compound; space group; theory; theoretical E_g (direct) [eV]
InPCl6; #149; HSE06+D3; 3.782